DFT-r2SCAN gives magnesium aluminum oxide (Mg3Al14O24) in Cm a density-of-states mass of conduction electrons of 0.40 mₑ, an effective conduction band density of states (300 K) of 6.4e+18 cm^-3, an energy offset of the second conduction band from the first of 2.16 eV, an effective mass of holes of 13 mₑ, a hole density-of-states effective mass of 11 mₑ and an effective valence band density of states (300 K) of 8.7e+20 cm^-3.

r2SCAN+U predicts that BaV6O11 in Cmcm has a density-of-states mass of conduction electrons of 5.9 mₑ, an effective conduction band density of states (300 K) of 3.6e+20 cm^-3, a spacing of the two lowest conduction bands in the spin channel of the CBM of 0.00 eV, an exchange splitting between the conduction band minima of the two spin channels of 0.75 eV, an effective mass of holes of 4.4 mₑ and a hole density-of-states effective mass of 3.3 mₑ.